{"compound": "FE Hf0.5Zr0.5O2(111) (Pca2_1) between (111)-oriented platinum plates with no voltage across them", "system": "6 cation planes thick, ordered alloy, fcc Pt strained to fit the film, abrupt single-domain model, polarization counted from cubic fluorite, with 1/2 O added for each outermost cation at its top interface, polarized away from the top interface", "method": "RPBE on r²SCAN+rVV10 geometries", "remark": "not checked against measurements; an electrode reconstructed", "electric field across the film thickness (negative when opposing the polarisation) [MV/cm]": -4.7}